InLaMgSiO₆ [I-4] was studied in r²SCAN, where its density equals 6.331 g/cm³, its mean distance to the nearest neighbour equals 1.925 Å, its lattice constant a equals 5.301 Å, its lattice constant c equals 7.508 Å, its mean distance from La to its 12 nearest neighbours equals 2.679 Å and its mean distance from In to its 12 nearest neighbours equals 2.661 Å. Within r²SCAN, Ga₃AlCu₄Se₂Te₆ [P1] is found to have a density of 5.643 g/cm³, a mean distance to the nearest neighbour of 2.495 Å, a lattice constant a of 7.240 Å, a lattice constant b of 7.250 Å, a lattice constant c of 8.383 Å and a mean distance from Ga to its 4 nearest neighbours of 2.609 Å. In₁₂C₂PN₃ [P1] was studied in r²SCAN, where its density equals 7.396 g/cm³, its mean distance to the nearest neighbour equals 2.384 Å, its lattice constant a equals 6.197 Å, its lattice constant b equals 7.121 Å, its lattice constant c equals 7.905 Å and its mean distance from N to its 6 nearest neighbours equals 2.412 Å. Within GGA-PBEsol, InAl₅P₂Bi₃As [P1] is found to have a density of 5.205 g/cm³, a mean distance to the nearest neighbour of 2.509 Å, a lattice constant a of 8.463 Å, a lattice constant b of 9.474 Å, a lattice constant c of 9.494 Å and a mean distance from Bi to its 4 nearest neighbours of 2.724 Å. Within HSE, Zn₂HgMgS₄ [Cm] is found to have a density of 4.554 g/cm³, a mean distance to the nearest neighbour of 2.388 Å, a lattice constant a of 14.73 Å, a lattice constant b of 3.960 Å, a lattice constant c of 6.827 Å and a β of the conventional cell of 117.6 °. Within HSE, TiRb₂BrCl₅ [I4mm] is found to have a density of 2.936 g/cm³, a mean distance to the nearest neighbour of 2.642 Å, a lattice constant a of 7.239 Å, a lattice constant c of 10.28 Å, a mean distance from Br to its nearest neighbour of 2.532 Å and a mean distance from Cl to its nearest neighbour of 2.335 Å. Within GGA-PBEsol, LiNaH₂Se₂ [Pnn2] is found to have a density of 2.436 g/cm³, a mean distance to the nearest neighbour of 1.913 Å, a lattice constant a of 5.934 Å, a lattice constant b of 7.115 Å, a lattice constant c of 6.132 Å and a mean distance from Li to its 4 nearest neighbours of 2.779 Å. Al₄Ni₃Co₃Ta₂ [I4/mmm] was studied in r²SCAN, where its density equals 9.270 g/cm³, its mean distance to the nearest neighbour equals 2.470 Å, its lattice constant a equals 3.959 Å, its lattice constant c equals 18.81 Å, its mean distance from Co to its 8 nearest neighbours equals 2.527 Å and its mean distance from Ni to its 8 nearest neighbours equals 2.530 Å. Within HSE, Ag3AlGa2S6 [P31m] is found to have a density of 5.042 g/cm³, a mean distance to the nearest neighbour of 2.421 Å, a lattice constant a of 6.155 Å, a lattice constant c of 6.850 Å, a mean distance from Al to its 6 nearest neighbours of 2.424 Å and a mean distance from Ga to its 6 nearest neighbours of 2.462 Å. Ru4Ag2Cu5Ni [Cm] was studied in GGA-PBEsol, where its density equals 10.56 g/cm³, its mean distance to the nearest neighbour equals 2.510 Å, its lattice constant a equals 5.035 Å, its lattice constant b equals 8.810 Å, its lattice constant c equals 7.179 Å and its β of the conventional cell equals 100.2 °. K2UBr6 [Fm-3m] was studied in GGA-PBEsol, where its density equals 4.246 g/cm³, its mean distance to the nearest neighbour equals 2.977 Å, its lattice constant a equals 10.76 Å and its mean distance from K to its 12 nearest neighbours equals 3.804 Å. Within r²SCAN, Al₃W₂MoO₁₂ [C2/m] is found to have a density of 6.801 g/cm³, a mean distance to the nearest neighbour of 1.895 Å, a lattice constant a of 8.501 Å, a lattice constant b of 6.675 Å, a lattice constant c of 6.947 Å and a β of the conventional cell of 114.2 °. PbSnSe₂ [Pmc2₁] was studied in rev-vdW-DF2, where its density equals 7.171 g/cm³, its mean distance to the nearest neighbour equals 2.804 Å, its mean distance from Sn to its 3 nearest neighbours equals 2.804 Å and its mean distance from Pb to its 3 nearest neighbours equals 2.947 Å. Co₃ZnTe₄O₁₂ [P-1] was studied in HSE (remark: not the ground state), where its density equals 6.454 g/cm³, its mean distance to the nearest neighbour equals 1.940 Å, its lattice constant a equals 5.362 Å, its lattice constant b equals 6.015 Å, its lattice constant c equals 7.536 Å and its mean distance from Co to its 6 nearest neighbours equals 2.169 Å. Within GGA-PBEsol, RuCo₃Rh₂ [P-1] is found to have a density of 11.11 g/cm³, a mean distance to the nearest neighbour of 2.487 Å and a mean distance from Ru to its 12 nearest neighbours of 2.617 Å. PdLa₂N₂ [I4/mmm] was studied in r²SCAN, where its density equals 7.660 g/cm³, its mean distance to the nearest neighbour equals 2.224 Å and its mean distance from Pd to its 2 nearest neighbours equals 2.125 Å.